According to r²SCAN, B1 Pd2 Y1 (P6_222) has a bulk modulus of 141 GPa.